First-principles data

1. amorphous InGaZnO4 (cooled at 270 K/ps), O atom (bonded to 1 In, 1 Ga and 1 Zn; 2.58 Å from the defect) at interstitial H (charge -1; as a hydroxyl; nearest metals Ga at 2.2 Å, Ga at 2.3 Å, Ga at 2.6 Å, Zn at 2.7 Å and Ga at 2.8 Å): r2SCAN meta-GGA (remark: such values missed their lab check; a learned potential made the glass; metals trap two of the electrons, and in HSE06 such forms are almost never as stable as charge +1; includes a lasting rearrangement of the glass) ¹⁷O quadrupole coupling constant (C_Q) 4.25 MHz, η (EFG) 0.43